Computed values

* CrTi3N4 (P4/mmm), neutral Cr-on-Ti antisite defect (site 2 of 2), 32-atom cell, μ_i = μ_i(pure element): PET-OMat-S (machine-learned potential) defect formation energy 2.84 eV
* θ-TaN(11-20) slab, t_film = 8.8 Å: PBEsol mean nearest-neighbor separation 2.144 Å, distance between the top and bottom atomic planes of the slab 7.138 Å, minimum interatomic distance 2.051 Å
* HfO2(001) slab (Pbca), t_film = 5.0 Å: PBEsol E_vac − E_VBM 7.37 eV
* NiPd2RuGe2(001) slab (P-4m2), t_film = 13.0 Å: PBEsol (remark: doubtful: it includes the strain energy of another functional's geometry) surface energy σ 1.38 J m-2
* HfSSe (Cm): GLLB-SC computed E_g^dir 1.478 eV
* layered perovskite VSr2O4(001) slab, t_film = 18.8 Å: PBE work function Φ 1.80 eV
* fcc Ag, neutral N interstitial, 27-atom supercell: PBEsol maximum host-atom displacement 0.124 Å
* La8O4Se3S5 (P1): PBEsol E_form -2.68 eV per atom
* LaAl2Ge2 (P-3m1), (11-20) surface, 6.5 Å film: PBE surface energy σ 0.82 J m-2
* Mo3SSe3Te2, neutral Se-site vacancy (site 2 of 3) in a sheet, 27-atom supercell: PBEsol computed max. energy gap near E_F 0.876 eV, computed electronic gap between occupied and empty levels 0.876 eV
* AlSc2Mg(110) slab (Fm-3m), t_film = 7.3 Å: PBEsol mean nearest-neighbor separation 2.926 Å, distance between the top and bottom atomic planes of the slab 5.447 Å, minimum interatomic distance 2.901 Å
* HfSiO4 (I41/amd): PBE0@PBE computed E_g^dir 8.414 eV